DFT results

With HSE, we obtain for Fe3Mn2Pt4Au3 (P2/m, no. 10) a calculated E_gap of 0.0 eV.

Calculations on HfCoNiSi3 (R3m) with GGA-PBEsol yield a calculated E_gap of 0.0 eV.

Calculations on Cd5ZnS3Se3 (P3m1, no. 156) with WC yield a calculated E_gap of 0.5 eV.

Calculations on CuGa2Te4 (Ama2, no. 40) with DFT-LDA yield a calculated E_gap of 0.0 eV.